Computed values

1. Ag2SiF6 (space group C2/m): G0W0 from r2SCAN, with spin-orbit coupling where it matters, averaged at 300 K, over all directions mean G₀W₀ electron effective mass 0.547 m_e
2. Ag2ZnSnTe4 (space group I-4): G0W0 from r2SCAN, with spin-orbit coupling where it matters, averaged at 300 K, over all directions mean G₀W₀ electron effective mass 0.0907 m_e
3. Ag2AlBS4 (space group I-4, tetragonal): G0W0 from r2SCAN, with spin-orbit coupling where it matters, averaged at 300 K, over all directions mean G₀W₀ electron effective mass 0.251 m_e
4. Ag2HgSnTe2S2 (space group C2), start: r²SCAN, carriers: electrons: G0W0 from r2SCAN, with spin-orbit coupling where it matters, averaged at 300 K, over all directions mean G₀W₀ electron effective mass 0.098 m_e
5. Ga2Te3 (space group Imm2), start: r²SCAN, carriers: electrons: G0W0 from r2SCAN, with spin-orbit coupling where it matters, averaged at 300 K, over all directions mean G₀W₀ electron effective mass 0.292 m_e